{"formula": "antipolar Pbca-ZrO2 with 6.25% of the host cations replaced by germanium", "case": "clamped to the polar phase's (001) plane at +1% biaxial strain, in its own lowest orientation, one quasi-random Zr30Ge2O64 cell", "xc": "r2SCAN", "remark": "not checked against measurements", "energy difference from the polar Pca2_1 film, E − E_film(Pca2_1) [meV per formula unit]": 40.7}